{"compound": "CdZn3Te4", "space_group": "P3m1", "method": "SevenNet-l3i5+D3(BJ) (machine-learned potential)", "E_f [eV/atom]": -0.37}